phonons alone in r2SCAN, at 300 K run on Sr2Pt2Cu in Immm finished: electron mean free path λ at room temperature (r2SCAN) = 17.4 nm
phonons alone in r2SCAN, at 300 K run on tetragonal Ir2AuBe3 in P4/mmm finished: electron mean free path λ at room temperature (r2SCAN) = 28.2 nm
phonons alone in r2SCAN, at 300 K run on Nd2Er3Te6 in C2/m finished: electron mean free path λ at room temperature (r2SCAN) = 5.6 nm
phonons alone in r2SCAN, at 300 K run on Mg2Cu3Si in P63/mmc finished: electron mean free path λ at room temperature (r2SCAN) = 21.8 nm
phonons alone in r2SCAN, at 300 K run on orthorhombic Sr3Al2Si2 in Immm finished: electron mean free path λ at room temperature (r2SCAN) = 8.5 nm
phonons alone in r2SCAN, at 300 K run on orthorhombic Ta4Ga2C in Pbam finished: electron mean free path λ at room temperature (r2SCAN) = 4.4 nm
phonons alone in r2SCAN, at 300 K run on orthorhombic Th6NiC4 in Cmcm finished: electron mean free path λ at room temperature (r2SCAN) = 1.8 nm
phonons alone in r2SCAN, at 300 K run on orthorhombic Ir2ZrSi in Cmcm finished: electron mean free path λ at room temperature (r2SCAN) = 3.7 nm
phonons alone in r2SCAN, at 300 K run on TbPdSb2 in P4/nmm finished: electron mean free path λ at room temperature (r2SCAN) = 4.4 nm
phonons alone in r2SCAN, at 300 K run on tetragonal LaSc4Pd5 in P4/mmm finished: electron mean free path λ at room temperature (r2SCAN) = 7.2 nm
phonons alone in r2SCAN, at 300 K run on DyAl2 in Fd-3m finished: electron mean free path λ at room temperature (r2SCAN) = 5.8 nm
phonons alone in r2SCAN, at 300 K run on monoclinic La2Ni4CuB4 in C2/m finished: electron mean free path λ at room temperature (r2SCAN) = 3.3 nm
phonons alone in r2SCAN, at 300 K run on hexagonal YMgAg in P-62m finished: electron mean free path λ at room temperature (r2SCAN) = 5.2 nm
phonons alone in r2SCAN, at 300 K run on orthorhombic Zr6ON2 in Pnnm finished: electron mean free path λ at room temperature (r2SCAN) = 1.8 nm
phonons alone in r2SCAN, at 300 K run on monoclinic HfZr4O in C2/c finished: electron mean free path λ at room temperature (r2SCAN) = 3.4 nm
phonons alone in r2SCAN, at 300 K run on monoclinic Y2CuAu in P21/m finished: electron mean free path λ at room temperature (r2SCAN) = 4.2 nm
phonons alone in r2SCAN, at 300 K run on tetragonal Cu3GeSe4 in I-42m finished: electron mean free path λ at room temperature (r2SCAN) = 8.5 nm
phonons alone in r2SCAN, at 300 K run on Sc5CO5 in C2/m finished: electron mean free path λ at room temperature (r2SCAN) = 10.3 nm
phonons alone in r2SCAN, at 300 K run on orthorhombic HoPtGe in Pnma finished: electron mean free path λ at room temperature (r2SCAN) = 6.2 nm
phonons alone in r2SCAN, at 300 K run on YIn7 in Fm-3m finished: electron mean free path λ at room temperature (r2SCAN) = 5.2 nm
phonons alone in r2SCAN, at 300 K run on Sc2IrGa in Fm-3m finished: electron mean free path λ at room temperature (r2SCAN) = 5.3 nm
phonons alone in r2SCAN, at 300 K run on tetragonal Nb2S in P4/nmm finished: electron mean free path λ at room temperature (r2SCAN) = 4.0 nm
phonons alone in r2SCAN, at 300 K run on HoTl in Pm-3m finished: electron mean free path λ at room temperature (r2SCAN) = 6.1 nm
phonons alone in r2SCAN, at 300 K run on monoclinic Hf4ZrC4 in C2/m finished: electron mean free path λ at room temperature (r2SCAN) = 11.6 nm
phonons alone in r2SCAN, at 300 K run on La2Rh4In3 in Cmce finished: electron mean free path λ at room temperature (r2SCAN) = 4.3 nm
phonons alone in r2SCAN, at 300 K run on orthorhombic Zr3IrN in Cmcm finished: electron mean free path λ at room temperature (r2SCAN) = 4.4 nm
phonons alone in r2SCAN, at 300 K run on tetragonal Ti5ON4 in I4/m finished: electron mean free path λ at room temperature (r2SCAN) = 3.4 nm
phonons alone in r2SCAN, at 300 K run on Pt2RhGe in Fmmm finished: electron mean free path λ at room temperature (r2SCAN) = 2.5 nm
phonons alone in r2SCAN, at 300 K run on cubic Dy3SnC in Pm-3m finished: electron mean free path λ at room temperature (r2SCAN) = 6.8 nm
phonons alone in r2SCAN, at 300 K run on cubic Dy4Ir7Ge6 in Im-3m finished: electron mean free path λ at room temperature (r2SCAN) = 7.8 nm
phonons alone in r2SCAN, at 300 K run on 211 MAX phase Nb2AlC finished: electron mean free path λ at room temperature (r2SCAN) = 8.8 nm
phonons alone in r2SCAN, at 300 K run on Sc3SnN in Pm-3m finished: electron mean free path λ at room temperature (r2SCAN) = 4.5 nm